Computed values

| crystal | space group | theory | root-mean-square displacement of Ti along one axis at 298 K [Å] | root-mean-square displacement of Ge along one axis at 298 K [Å] | root-mean-square displacement of Si along one axis at 298 K [Å] |
|---|---|---|---|---|---|
| ordered TiGe$_{0.75}$Si$_{0.25}$ | P2$_1$/m | r²SCAN | 0.068 | 0.067 | 0.068 |